First-principles data

When Sc₃Pt₂Au [P4/mmm, No. 123] is calculated with r2SCAN, the V/N is 18.3 Å^3/atom.